Computed values

At the rev-vdW-DF2 level, Al(CH2CHCH2)Cl(ads) → AlCl(ads) + CH2CHCH2(ads) on mixed-terminated (Al/Rh) RhAl(110) (remark: this method missed its lab check) shows an energy barrier for the surface reaction from the adsorbed initial state of 0.22 eV.